compound & case & functional & remark & result \\
\hline
gaseous AlF3(OH2) & - & PBE0-D3(BJ) & - & permanent dipole moment 5.36 D; energy of the highest-lying occupied molecular orbital -10.69 eV; theoretical HOMO–LUMO gap 9.27 eV; ZPE 87.9 kJ/mol; S°(298 K) 341 J/(mol K); wavenumber of the strongest IR-active mode in the harmonic approximation 900 cm-1 \\
gaseous Al(C5H7O3)3 (C5H7O3 has SMILES COC(=O)C=C(C)[O-]) & from the crystal with space group P-1, 2 formula units per primitive cell & rev-vdW-DF2 & - & permanent dipole moment 2.53 D; minimum harmonic wave number 6 cm-1; mean distance between bonded aluminum and oxygen atoms 1.896 Å \\
gaseous InMe2(SH) & - & PBE0-D3(BJ) & - & permanent dipole moment 2.54 D; energy of the highest-lying occupied molecular orbital -7.05 eV; theoretical HOMO–LUMO gap 6.05 eV; ZPE 209.8 kJ/mol; S°(298 K) 390 J/(mol K); wavenumber of the strongest IR-active mode in the harmonic approximation 745 cm-1 \\
gaseous OsF & name: osmium monofluoride & ωB97M-V without VV10//ωB97X-D3(BJ) & - & permanent dipole moment 2.86 D \\
free pair of neutral fluorine and silicon atoms & lowest state found, a positive value means Si is the positive end of the dipole & scalar-relativistic r2SCAN & - & permanent dipole moment (PDM) at R = 0.35 Å -3.73 D; permanent dipole moment (PDM) at R = 0.4 Å -3.82 D; permanent dipole moment (PDM) at R = 0.45 Å -3.84 D; permanent dipole moment (PDM) at R = 0.5 Å -3.83 D; permanent dipole moment (PDM) at R = 0.6 Å -3.81 D; permanent dipole moment (PDM) at R = 0.7 Å -2.84 D \\
free pair of neutral selenium and osmium atoms & lowest state found, a positive value means Os is the positive end of the dipole & scalar-relativistic r2SCAN & - & permanent dipole moment (PDM) at R = 0.8 Å -2.51 D; permanent dipole moment (PDM) at R = 0.9 Å -1.72 D; permanent dipole moment (PDM) at R = 1 Å -0.87 D; permanent dipole moment (PDM) at R = 1.1 Å -1.91 D; permanent dipole moment (PDM) at R = 1.2 Å -1.71 D; permanent dipole moment (PDM) at R = 1.3 Å -1.13 D \\
gaseous [CuMe]2 & - & PBE0-D3(BJ) & - & permanent dipole moment 4.53 D; energy of the highest-lying occupied molecular orbital -5.81 eV; theoretical HOMO–LUMO gap 3.44 eV; ZPE 184.6 kJ/mol; S°(298 K) 372 J/(mol K); wavenumber of the strongest IR-active mode in the harmonic approximation 3015 cm-1 \\
gaseous Rh(Me-amd)(CO)2 & name: dicarbonyl(N,N'-dimethylacetamidinato)rhodium & ωB97M-V without VV10//ωB97X-D3(BJ) & - & permanent dipole moment 3.59 D \\
an isolated pair of neutral Al and Ni atoms & lowest electronic state found, positive if the Ni end is positive & scalar-relativistic r2SCAN & - & permanent dipole moment (PDM) at R = 0.5 Å 1.22 D; permanent dipole moment (PDM) at R = 0.6 Å 1.58 D; permanent dipole moment (PDM) at R = 0.7 Å 3.16 D; permanent dipole moment (PDM) at R = 0.8 Å 3.62 D; permanent dipole moment (PDM) at R = 0.9 Å 1.66 D; permanent dipole moment (PDM) at R = 1 Å 2.24 D \\
gaseous TiCp2HCl & - & PBE0-D3(BJ) & - & permanent dipole moment 3.58 D; energy of the highest-lying occupied molecular orbital -6.60 eV; theoretical HOMO–LUMO gap 4.76 eV; ZPE 471.4 kJ/mol; S°(298 K) 432 J/(mol K); wavenumber of the strongest IR-active mode in the harmonic approximation 817 cm-1 \\
gaseous ScCp2(NEtMe) & - & PBE0-D3(BJ) & - & permanent dipole moment 0.53 D; energy of the highest-lying occupied molecular orbital -5.53 eV; theoretical HOMO–LUMO gap 4.31 eV; ZPE 732.8 kJ/mol; S°(298 K) 517 J/(mol K); wavenumber of the strongest IR-active mode in the harmonic approximation 804 cm-1 \\
an isolated pair of neutral B and Ni atoms & lowest electronic state found, positive if the Ni end is positive & scalar-relativistic r2SCAN & - & permanent dipole moment (PDM) at R = 0.8 Å -0.45 D; permanent dipole moment (PDM) at R = 0.9 Å -0.37 D; permanent dipole moment (PDM) at R = 1 Å -0.18 D; permanent dipole moment (PDM) at R = 1.1 Å 0.10 D; permanent dipole moment (PDM) at R = 1.2 Å 0.41 D; permanent dipole moment (PDM) at R = 1.3 Å 0.73 D \\
gaseous MnOCl2 & name: dichlorooxomanganese & ωB97M-V without VV10//ωB97X-D3(BJ) & - & permanent dipole moment 0.07 D \\
gaseous SbCl2I & - & PBE0-D3(BJ) & - & permanent dipole moment 2.20 D; energy of the highest-lying occupied molecular orbital -7.95 eV; theoretical HOMO–LUMO gap 5.60 eV; ZPE 7.5 kJ/mol; S°(298 K) 365 J/(mol K); wavenumber of the strongest IR-active mode in the harmonic approximation 356 cm-1 \\
gaseous Ni(CH3N(CH3)CHCH(CH3)O)(dmap) & dmap: 1-dimethylamino-2-propoxide & ωB97X-V & spin-contaminated & total dipole moment 1.57 D \\
gaseous HfCl3(O2CH) & - & PBE0-D3(BJ) & - & permanent dipole moment 3.10 D; energy of the highest-lying occupied molecular orbital -9.24 eV; theoretical HOMO–LUMO gap 6.98 eV; ZPE 72.0 kJ/mol; S°(298 K) 421 J/(mol K); wavenumber of the strongest IR-active mode in the harmonic approximation 1605 cm-1 \\
gaseous AlCl2(NEtMe) & - & PBE0-D3(BJ) & - & permanent dipole moment 2.38 D; energy of the highest-lying occupied molecular orbital -6.84 eV; theoretical HOMO–LUMO gap 6.00 eV; ZPE 300.5 kJ/mol; S°(298 K) 417 J/(mol K); wavenumber of the strongest IR-active mode in the harmonic approximation 610 cm-1 \\
gaseous AsH2(OSiMe3) & name: (trimethylsiloxy)arsine & ωB97M-V without VV10//ωB97X-D3(BJ) & - & permanent dipole moment 1.03 D \\
free pair of neutral yttrium and bismuth atoms & lowest state found, a positive value means Bi is the positive end of the dipole & scalar-relativistic r2SCAN & - & permanent dipole moment (PDM) at R = 2.4 Å -5.54 D; permanent dipole moment (PDM) at R = 2.6 Å -6.25 D \\
gaseous HfF(NMe2) & name: (dimethylamido)fluorohafnium & ωB97M-V without VV10//ωB97X-D3(BJ) & - & permanent dipole moment 3.12 D \\
gaseous SbCl4 & name: antimony tetrachloride & ωB97M-V without VV10//ωB97X-D3(BJ) & - & permanent dipole moment 0.59 D \\
gaseous CH2CHNH2 & - & PBE0-D3(BJ) & - & total dipole moment 1.59 D; highest occupied molecular orbital (HOMO) level -6.06 eV; theoretical HOMO-LUMO gap 5.85 eV; zero-point energy 181.5 kJ/mol; S°(298 K) 266 J/(mol K) \\
gaseous SnF2Cl & name: chlorodifluorotin & ωB97M-V without VV10//ωB97X-D3(BJ) & - & permanent dipole moment 2.85 D \\
gaseous CrBr & name: chromium monobromide & ωB97M-V without VV10//ωB97X-D3(BJ) & - & permanent dipole moment 5.84 D \\
gaseous Si(CH3)3(OSiH2OSiH2N(CH3)2) & - & ωB97X-D3(BJ) & - & total dipole moment 1.60 D \\
gaseous Ag(NH3) & name: amminesilver & ωB97M-V without VV10//ωB97X-D3(BJ) & - & permanent dipole moment 4.33 D \\
gaseous Ge(CH2SiMe3)Cl3 & - & PBE0-D3(BJ) & - & permanent dipole moment 3.50 D; energy of the highest-lying occupied molecular orbital -8.60 eV; theoretical HOMO–LUMO gap 7.29 eV; ZPE 374.9 kJ/mol; S°(298 K) 520 J/(mol K); wavenumber of the strongest IR-active mode in the harmonic approximation 861 cm-1 \\
gaseous SiCl3(SH) & - & PBE0-D3(BJ) & - & permanent dipole moment 1.06 D; energy of the highest-lying occupied molecular orbital -8.22 eV; theoretical HOMO–LUMO gap 7.41 eV; ZPE 40.4 kJ/mol; S°(298 K) 365 J/(mol K); wavenumber of the strongest IR-active mode in the harmonic approximation 598 cm-1 \\
free pair of neutral arsenic and xenon atoms & lowest state found, a positive value means Xe is the positive end of the dipole & scalar-relativistic r2SCAN & - & permanent dipole moment (PDM) at R = 3.5 Å 0.39 D; permanent dipole moment (PDM) at R = 3.75 Å 0.22 D \\
gaseous YBr3 & name: yttrium tribromide & ωB97M-V without VV10//ωB97X-D3(BJ) & - & permanent dipole moment 0.00 D \\
free pair of neutral argon and niobium atoms & lowest state found, a positive value means Nb is the positive end of the dipole & scalar-relativistic r2SCAN & - & permanent dipole moment (PDM) at R = 1.2 Å 0.35 D; permanent dipole moment (PDM) at R = 1.3 Å 0.30 D; permanent dipole moment (PDM) at R = 1.4 Å 0.06 D; permanent dipole moment (PDM) at R = 1.5 Å -0.27 D; permanent dipole moment (PDM) at R = 1.6 Å -0.59 D; permanent dipole moment (PDM) at R = 1.8 Å -1.08 D \\
free pair of neutral neon and cobalt atoms & lowest state found, a positive value means Co is the positive end of the dipole & scalar-relativistic r2SCAN & - & permanent dipole moment (PDM) at R = 1.6 Å -2.79 D; permanent dipole moment (PDM) at R = 1.8 Å -2.28 D; permanent dipole moment (PDM) at R = 2 Å -1.81 D; permanent dipole moment (PDM) at R = 2.2 Å -1.39 D; permanent dipole moment (PDM) at R = 2.4 Å -1.03 D; permanent dipole moment (PDM) at R = 2.6 Å -0.74 D \\